zinc-blende gallium monoarsenide (F-43m), O–Ga complex (O_As–Ga_As), charge 0, spin 1/2, about C1 symmetry, nucleus: As with 4 Ga at 2.46 to 2.52 Å, 3.77 Å from the atom with the most spin by HSE06 (remark: the isotropic part lacks core polarization; in a test radical the isotropic part was over 25% off the all-electron value) -> A_iso(⁷⁵As) 71.4 MHz, ⁷⁵As dipolar hyperfine coupling A_dip (A∥ = A_iso + 2A_dip) 27.1 MHz